At the PBE0-D3(BJ) level, the gas-phase reaction Cr(triaz)3 → Cr(triaz)2 + triaz (triaz: 1,3-diisopropyltriazenido) shows a shortest Cr-N distance to the leaving ligand in the reactant of 2.035 Å, a longest Cr-N distance to the leaving ligand in the reactant of 2.038 Å, a total Wiberg-Mayer bond order to the leaving ligand of 0.87, a Bader charge on the leaving ligand in the reactant of -0.60 e and an electronic dissociation energy to unrelaxed fragments of 410 kJ/mol.